First-principles data

amorphous InGaZnO4 of low density (5.53 g/cm³), Ga atom (bonded to 4 O at 1.84 to 1.92 Å), defect-free, quenched sample 4 | HSE06 on r2SCAN geometries (remark: such values missed their lab check; a learned potential made the glass) | nuclear quadrupole coupling constant C_Q of ⁷¹Ga 13.7 MHz